| crystal | symmetry | system | functional | remark | result |
|---|---|---|---|---|---|
| Hf0.75Zr0.25O2 (polar orthorhombic Pca2₁) doped with Ba on 6.25% of the cation sublattice and charge-balanced by vacancies on 3.12% of O sites | - | no applied stress, random alloy modelled by one Hf23Zr7Ba2O62 SQS, single-domain, axis convention: 1 the longest axis, 3 parallel to P on the fluorite-referenced branch | PBEsol | not checked against measurements | piezoelectric coefficient e33 -1.48 C m⁻²; piezoelectric coefficient e31 -1.50 C m⁻²; piezoelectric coefficient e32 -1.82 C m⁻²; piezoelectric coefficient e15 -0.31 C m⁻²; piezoelectric coefficient e24 0.51 C m⁻² |
| tetragonal HfSiO4 | I41/amd, tetragonal | Zr interstitial (Zr_{i}), minimum-energy geometry along the jump path | HSE06 | a rival form or path lies close; not checked against measurements | relaxation volume for q = +4, EF at the VBM 18.6 Å^3; Ω_rel for q = +4 with EF at the conduction-band minimum 34.4 Å^3 |
| monoclinic HfO2 | P21/c, monoclinic | C-Sn pair (C_{O}–Sn_{Hf}), on O bonded to 3 Hf at 2.08 Å on average, magnetization 0 μB per cell at charge +2 and 1 μB per cell at charge +1, not the lowest-energy form at charge +1 | HISS | it has rearranged away from the named sites; one charge is never the lowest (negative U); such values missed their lab check | Eem for electron capture at q = +2 (vertical, if radiative) 0.17 eV; vertical photoionisation energy for electron release from charge state +1 2.48 eV |
| reaction Rh(cod)(Cp)* + O* → Rh(cyclo[CCH2CH2CHCHCH2CH2CH])(Cp)* + OH* on Rh(211) precovered with 7.9 O per nm² | - | 1.78 nm² cell, cod: 1,5-cyclooctadiene | harmonic transition-state theory on r²SCAN+rVV10//rev-vdW-DF2 | the same calculation in rev-vdW-DF2 missed its lab check on clean surfaces' barriers; the surface itself rearranges; the layer rearranges into a higher form than its reference, and a lower one may exist; an adsorbate's ring lies on the surface, and has nearly left its metal; the barrier may be too high, as the path starts above the reactants' lowest state; the slab's lower magnetic state isn't used; may be too fast, as any rise to the separated fragments isn't counted | 200 °C forward rate constant per site at unit coverages, log10(k/s⁻¹) -2.9; 300 °C forward rate constant per site at unit coverages, log10(k/s⁻¹) 0.0; 400 °C forward rate constant per site at unit coverages, log10(k/s⁻¹) 2.1 |
| bare buckled-dimer Ge(100)-p(2×2) surface | - | band of the C-H stretch of CH3 bonded to N (the higher in wavenumber of 2 such; 2 modes per cell) at the reacting site after the step SiMe3(NMe2) → SiMe3* + NMe2*, A_cell = 1.3 nm² | r²SCAN+rVV10 | the product may have lower forms | intensity-weighted ⟨ν̃_harm⟩ 2996 cm⁻¹; Morse estimate of the anharmonic vibrational wave number 2867 cm⁻¹; harmonic wavenumber ν̃ of the deuterated analogue (D instead of H) 2211 cm⁻¹ |
| the reaction Si3H8* → SiH3SiH2* + SiH3* on Ni-terminated δ-Ni2Si(100) (axes b < a < c) precovered with 2.9 CH2CHCH2 per nm² | - | 1.05 nm² cell | harmonic transition-state theory on RPBE//rev-vdW-DF2 | the layer rearranges into a higher form than its reference, and a lower one may exist; an adsorbate has partly split | log10 of the reverse rate constant in s⁻¹ at 300 °C, per site at unit coverages 0.7 |
| Hf(HPO4)(H2PO4)(OH)3(H2O)²⁻ ion in water solution | - | distorted octahedral, singlet, ligand bound by 2 phosphoryl O, protonated at phosphoryl O ×3; ligand, in any protonation state: phosphate | B3LYP-D4/C-PCM with no outer waters | - | harmonic wavenumber of the highest-frequency mode 3854 cm⁻¹ |
| gaseous AlCl(OMe) | - | name: chloro(methoxo)aluminium | G0W0@ωB97X-D3(BJ)//ωB97X-D3(BJ) | not checked against measurements | electron binding energy of occupied level 1, numbered downward from the highest with degenerate levels taken together 8.9 eV; electron binding energy of occupied level 2, numbered downward from the highest with degenerate levels taken together 11.2 eV; electron binding energy of occupied level 3, numbered downward from the highest with degenerate levels taken together 11.4 eV; electron binding energy of occupied level 4, numbered downward from the highest with degenerate levels taken together 12.2 eV; electron binding energy of occupied level 5, numbered downward from the highest with degenerate levels taken together 13.8 eV; electron binding energy of occupied level 6, numbered downward from the highest with degenerate levels taken together 14.1 eV |
| Si(100)-(2×1), with one NH2 and one H on each dimer, and every NH2 on the same side of the row | - | band of the symmetric N-H stretch of NH2 bonded to Si (2 modes per cell) at the reacting site before the step N-H* + Hf(NEtMe)4 → N-Hf(NEtMe)3* + HNEtMe, 1.2 nm² cell | PBEsol | - | intensity-weighted ⟨ν̃_harm⟩ 3391 cm⁻¹ |
| Zn-doped Ru(0001)/bilayer graphene coincidence interface | - | interfacial area of 0.82 nm² per solute, 13:16 surface-cell matching, rotated 13.9°, strains of -1% and -1% applied to the graphene | r²SCAN+rVV10 | the same calculation in r2SCAN missed its lab check; an idealized interface, with no sites tried inside the graphene | Rice-Wang strengthening energy per solute atom (positive = strengthening, negative = embrittling), solute remaining on the Ru surface -0.18 eV; W_sep(segregated) − W_sep(clean), solute on the Ru free surface -0.04 J/m^2 |
| amorphous In-Ga oxide (In:Ga = 3:1) | - | In atom (with a share of the trapped electrons; neighbours O at 2.14, 2.19, 2.22 and 2.32 Å; nearest metal In at 2.96 Å; 2.68 Å from the defect) at interstitial H (charge -1; as a hydroxyl; nearest metals Ga at 2.4 Å, In at 2.6 Å, In at 2.7 Å, In at 2.8 Å and In at 2.9 Å) | r2SCAN | such values missed their lab check, which had only other elements; a learned potential made the glass; metals trap two of the electrons, and in HSE06 such forms are almost never as stable as charge +1; includes a lasting rearrangement of the glass; the sign means little, as η is near 1 | ¹¹⁵In quadrupole coupling C_Q (eQV_zz/h) 269 MHz; EFG asymmetry parameter η 0.83 |
| gas-phase reaction Hf(CH3O)3Cp + SiH3NHSiH3 → Hf(N(SiH3)2)(CH3O)3 + CpH | - | second reactant: a molecular model of an imide bridge; surface modeled: silicon nitride | transition-state theory with Eckart tunneling on r²SCAN-D4//ωB97X-D3(BJ) | not checked against measurements | log₁₀ of the rate coefficient in cm³ molecule⁻¹ s⁻¹ at 100 °C in the high-pressure limit -27.1; log₁₀ of the rate coefficient in cm³ molecule⁻¹ s⁻¹ at 200 °C in the high-pressure limit -24.8; log₁₀ of the rate coefficient in cm³ molecule⁻¹ s⁻¹ at 300 °C in the high-pressure limit -23.2; log₁₀ of the rate coefficient in cm³ molecule⁻¹ s⁻¹ at 400 °C in the high-pressure limit -22.1 |
| HfO2 (polar orthorhombic Pca2₁) doped with Er on 6.25% of the cation sublattice and charge-balanced by vacancies on 1.56% of O sites | - | (001) film with εxx = εyy = -2% in the film plane, one Hf30Er2O63 SQS supercell, all polar units switched together via the tetragonal phase | r2SCAN | not checked against measurements | polarization switching barrier 63.3 meV per formula unit; reaction energy of polarization switching, E_final − E_initial, without dopant rearrangement 18.1 meV per formula unit; spontaneous polarisation along c, taken as half the switched charge 53.4 μC cm⁻² |
| amorphous indium gallium zinc oxide with an atomic ratio of In:Ga:Zn = 1:3:6 | - | O atom (neighbours Ga at 1.86 Å (which has 5 O), Zn at 1.87 Å (4 O), Zn at 1.91 Å (4 O); 2.98 Å from the defect) at an O vacancy (charge +2; the missing O was bonded to 1 Ga and 3 Zn; nearest metals Zn at 1.7 Å, Ga at 2.3 Å, Ga at 2.6 Å, Zn at 2.8 Å and Zn at 2.8 Å) | HSE06 on r²SCAN geometries | such values missed their lab check; a learned potential made the glass; includes a lasting rearrangement of the glass | ¹⁷O C_Q 5.47 MHz; EFG asymmetry parameter η 0.50 |
| adatom on Co(0001) | - | reaction Co(HCOO)* + HCOOH(g) → Co(HCOO)2* + 0.5 H2(g) at the added Co atom (originally bonded to 3 Co), A = 1.31 nm² per surface cell | RPBE//r²SCAN+rVV10 | not checked against measurements; a state may be metastable | reaction energy of ligand uptake -0.14 eV |
| CuCl2(001) | - | reaction Cu* + Cl* + CH3COOH(g) → Cu(CH3COO)* + HCl(g) at a top Cu atom (originally bonded to 4 Cl), 1.67 nm² cell | HSE06-D3(BJ)//r²SCAN+rVV10 | not checked against measurements; a lower magnetic state may exist | reaction energy of ligand uptake 0.65 eV |
| gaseous SeHEt | - | name: ethylhydridoselenium | binary-encounter-Bethe (BEB) theory on G0W0 levels//ωB97X-D3(BJ) | not checked against measurements | total EI cross section (70 eV) 11.0 Å²; total EI cross section (100 eV) 10.4 Å²; total EI cross section (200 eV) 7.86 Å²; total EI cross section (500 eV) 4.45 Å²; total EI cross section (1000 eV) 2.66 Å² |
| gaseous Ti(C9H20N3)2Cl2 (C9H20N3 has SMILES CCN=C([N-]C(C)(C)C)N(C)C) | - | from the crystal with space group P21/c, 4 formula units per primitive cell, hypothetical packing copied from the Zr analogue, an ordered model of a disordered crystal | r²SCAN on an unrelaxed geometry taken from a crystal | - | E(S = 1) − E(S = 0) 194 kJ/mol |
| amorphous In-Ga oxide (In:Ga = 1:1) | - | Ga atom (neighbours O at 1.82, 1.87, 1.93 and 2.33 Å; H at 1.55 Å; nearest metal Ga at 3.01 Å; 1.55 Å from the defect) at interstitial H (charge -1; as H on metal; nearest metals Ga at 1.5 Å, Ga at 1.7 Å, Ga at 2.9 Å, In at 3.0 Å and In at 3.3 Å) | HSE06 ΔSCF on r²SCAN geometries | not checked against measurements; a learned potential made the glass; usually not the lowest form at this charge; without the cell's charged background, about 0.2 eV higher per unit of positive charge | ΔEB(Ga 2p) with respect to the pristine-film Ga average -0.69 eV |
| Ce-alloyed polar Pca2₁ ZrO2 with Ce on 6.25% of cation sites | - | (111) film with εxx = εyy = +1% in the film plane, one Zr30Ce2O64 SQS supercell, all polar units switched together via the tetragonal phase | r2SCAN | the same calculation in r2SCAN+rVV10 missed its lab check; real films switch at far lower fields | Ec (intrinsic, max. path slope, forward) 8.2 MV/cm; intrinsic coercive field for backward switching, from the steepest slope of the energy path 7.7 MV/cm |
| the reaction CH3NH* → CH2NH* + H* on Al-terminated Ni2Al3(10-11) | - | - | RPBE//rev-vdW-DF2 | the barrier may be too low, as DFT didn't follow the whole path | energy barrier for the surface reaction from the adsorbed initial state 1.39 eV |
| cubic ordered Mg0.75Cd0.25Te | P-43m, cubic | substitutional Ta impurity at the Cd site (Ta_{Cd}), ordered alloy | r²SCAN+rVV10 | the spin is unsure | number of unpaired electrons in the +3 charge state 0.0; number of unpaired electrons in the +2 charge state 1; number of unpaired electrons in the +1 charge state 2; number of unpaired electrons in the 0 charge state 3; on-site magnetic moment of Ta in the +2 charge state, integrated over the PAW sphere 0.72 Bohr magnetons; on-site magnetic moment of Ta in the +1 charge state, integrated over the PAW sphere 1.32 Bohr magnetons |
| Si dangling bond (backed by three C) with added NH2 near the interface of nitrided SiO2 on the polar faces of 4H-SiC | - | 4H-SiC (0001) Si-face/SiO2 after nitridation, interface 1, 0.7 Å into the 4H-SiC | HISS | one site in one model; the site was built around H, so may be tight; a lower structure may be missing; its depth differs with its charge; not checked against measurements | passivation reaction energy (negative if exothermic) exchanging atoms with N2 molecules and H2 molecules (Fermi level at mid-gap of 4H-SiC) -3.21 eV; reaction energy for defect + NH3 → passivated defect + 1/2 H2 (negative if exothermic), Fermi level at midgap of 4H-SiC -1.98 eV |
| the reaction CHCCHCHCO* → CHCCHCHC* + O* on Ir(100) | - | - | harmonic transition-state theory on RPBE//rev-vdW-DF2 | - | log10 of the forward rate constant in s⁻¹ at 200 °C 3.1; log10 of the forward rate constant in s⁻¹ at 300 °C 4.8; log10 of the forward rate constant in s⁻¹ at 400 °C 6.0; log10 of the reverse rate constant in s⁻¹ at 300 °C, per site at unit coverages 7.9 |
| zinc blende ZnS | F-43m, cubic | substitutional Al impurity at the Zn site (Al_{Zn}), atoms exchanged with reservoirs of the pure elements | rev-vdW-DF2 with HSE06 band edges | not checked against measurements | formation energy with the Fermi level at midgap -0.62 eV; lowest-formation-energy charge state at midgap 1 e |
| perovskite SrHfO3 with 1 Cd for Sr in 8 formula units | - | stress-free, space group P-4m2, pseudocubic axes a ≤ b ≤ c | r²SCAN+rVV10 | not checked against measurements | unit-cell edge length a 4.054 Å; cell parameter along the b axis 4.054 Å; unit cell parameter c 4.077 Å; V_cell/Z 67.00 Å^3; average cation–anion–cation bond angle between linked octahedra 156.0 degrees |
| bixbyite In2O3 | Ia-3 | N on O's site next to N on O's site, charge +2, spin 1, about C2 symmetry, nucleus: In with 4 O at 2.10 to 2.14 Å and 2 N at 2.25 Å, 2.25 Å from the atom with the most spin | HSE06 | the isotropic part lacks core polarization | principal ¹¹⁵In hyperfine coupling constant of smallest magnitude -123 MHz; principal ¹¹⁵In hyperfine coupling constant of intermediate magnitude -151 MHz; largest-magnitude principal value of the ¹¹⁵In hyperfine tensor -158 MHz |
| tetragonal Al3Hf | I4/mmm, tetragonal | free-standing [001] nanowire (d = 0.44 nm), D0_22, 8-atom repeat unit (Al6Hf2), T = 300 K, axial transport | PBEsol on rescaled r²SCAN geometries | not checked against measurements; partly reconstructed from the ideal cut; very sensitive to the Fermi level | Sharvin conductance 1.15 G₀; specific ballistic conductance Gb/A 0.581 ×10¹⁵ S/m²; ratio of ballistic conductance per cross-sectional area to that of the bulk 1.23; (σ/τ)/(σ/τ)_bulk at equal constant τ 0.850; relative contribution of the majority spin channel to the total ballistic conductance 45 % |
| perovskite CaTiO3/CaHfO3 (111) superlattice | - | 3/1 cation-plane stacking, zero stress, P21/c symmetry | r²SCAN+rVV10 | not checked against measurements | O contribution to the valence band maximum 0.95; titanium character of the conduction-band-edge states 0.88; oxygen character of the conduction-band-edge states 0.06; hafnium character of the conduction-band-edge states 0.05 |
| hydroxylated α-Al2O3(0001) termination with 15.3 μ-OH/nm² | - | N atom (in C7H11NZr; bonded to 2 C and Zr; accepting an H bond from O) of the adsorbed product of the step O-H* + O-Zr(C5H5)(NMe2)2* → (O)2Zr(C5H5)(NMe2)* + HNMe2 (earlier: ZrCp(NMe2)3 binds at O-H and loses NMe2 as HNMe2), areal coverage of 0.73 per square nanometer | r²SCAN+rVV10 | the product may have lower forms | r(N-C) 1.45 Å; r(N-Zr) 2.17 Å; d(H···A) of the H-bond accepted from O 1.59 Å; height z (z = 0 at the top heavy atom of the adsorbate-free surface) 2.3 Å |
| bare ZnO(10-10) in the wurtzite structure | - | ordered monolayer of C6H6O (R-OH → RO* + H*, R = phenyl, H* on a surface anion), grafting density 3.98 molecules/nm², 2 per simulation cell | optB88-vdW on rev-vdW-DF2 geometries | not checked against measurements | ΔE_rxn per molecule (vs uncoated surface + gas, negative if favourable) -2.01 eV |
| β-Ga2O3 | C2/m, monoclinic | F-Li pair (F_{O}–Li_{Ga}), charge +2, spin 3/2, on the Ga site with 4 O at a mean 1.84 Å and the O site with 4 Ga at a mean 2.01 Å, about Cs symmetry, nucleus: O with 1 Li at 1.89 Å and 2 Ga at 1.89 to 2.02 Å, 2.99 Å from the atom with the most spin, mean of 2 alike | DD-PBE0 on HSE06 geometries | the ground state is unsure | a_iso(¹⁷O) -20.6 MHz; anisotropic ¹⁷O hyperfine coupling constant b (A∥ = a + 2b) -42.3 MHz; nuclear quadrupole coupling constant of ¹⁷O -12.6 MHz; spin-up minus spin-down electron count in the atom's Voronoi cell 0.831 electrons |